Calculated properties

formula  symmetry  system  functional  ¹⁴N principal hyperfine coupling constant (smallest in magnitude) [MHz]  nitrogen-14 hyperfine interaction tensor eigenvalue with the middle absolute value [MHz]  ¹⁴N hyperfine A-tensor eigenvalue with the largest absolute value [MHz]  core spin-polarisation contribution to the ¹⁴N Fermi contact term [MHz]
wurtzite GaN  P63mc  B on Ga's site next to Mn on Ga's site, charge 0, spin 2, about C1 symmetry, nucleus: N with 3 Ga at 1.92 to 1.94 Å and 1 Mn at 2.00 Å, 2.0 Å from the atom with the most spin  hybrid DFT (HSE06)  1.14  2.60  3.51  -0.20
w-aluminum nitride  -  Os substituting for Al, charge -2, spin 3/2, about C3v symmetry, nucleus: N with 3 Al at 1.82 Å and 1 Os at 2.10 Å, 2.1 Å from the atom with the most spin  hybrid DFT (HSE06)  0.94  0.94  -1.68  -0.77
zinc-blende boron nitride  -  complex of S substituting for N and a B vacancy, charge -1, spin 1/2, about C3v symmetry, nucleus: N with 4 B at 1.55 to 1.60 Å, 4.81 Å from the atom with the most spin, mean of 3 alike  hybrid DFT (HSE06)  2.60  2.62  5.00  -0.67
β-silicon nitride  -  Hg substituting for Si, charge 0, spin 1, about Cs symmetry, nucleus: N with 3 Si at 1.72 to 1.73 Å, 4.79 Å from the atom with the most spin, mean of 2 alike  hybrid DFT (HSE06)  0.64  0.68  5.77  -1.61